Calculations on hexagonal MnFe5 [P6/mmm, No. 191] with PBEsol yield an enthalpy of formation of 0.12 eV/atom.